Computed values

crystal & symmetry & system & functional & remark & initial-state Sb 3d binding-energy shift from the perfect crystal (mean over 4 atoms 2.8 Å from the defect's centre) [eV] & initial-state Ga 2p binding-energy shift from the perfect crystal (mean over 11 atoms 4.4 Å from the defect's centre) [eV] & initial-state Sb 3d binding-energy shift from the perfect crystal (one atom 5.1 Å from the defect's centre) [eV] \\
\hline
zinc-blende GaSb & F-43m & Sc on Ga's site, charge 0 & r2SCAN & such values missed their lab check, which had only other elements; one k-point can split like atoms by about 0.3 eV & -0.34 & 0.01 & 0.01 \\